Within rev-vdW-DF2, CoI$_{2}$/Co(0001) is found to have a shortest adsorbate-surface Co-Co bond length of 2.26 Å, a nearest surface Co distance from adsorbate I of 2.69 Å and a cobalt–iodine bond length in the adsorbate of 2.60 Å.

Co(PF$_{3}$)$_{2}$* on Al/Co-terminated CoAl(110) was studied in rev-vdW-DF2, where its shortest adsorbate-surface Co-Co bond length equals 2.32 Å, its nearest surface Al distance from adsorbate Co equals 2.56 Å, its cobalt–phosphorus bond length in the adsorbate equals 2.06 Å and its maximum F-P bond length within the adsorbate equals 1.59 Å.